Computed values

| compound | case | theory | remark | minimum In-O distance between adsorbate In and surface O [angstrom] | minimum C-Al distance between adsorbate C and surface Al [angstrom] | largest In-C bond length change upon adsorption [angstrom] | largest C-H bond length change upon adsorption [angstrom] |
|---|---|---|---|---|---|---|---|
| InMe3 adsorbed on hydroxylated α-Al2O3(0001), with 5.1 terminal OH and 5.1 bridging OH per nm² | coverage 0.73 per nm², intact | r2SCAN+rVV10 | partly dissociated, with a bond stretched by over 18%; a bond of the surface opens | 2.25 | 2.11 | 0.410 | 0.010 |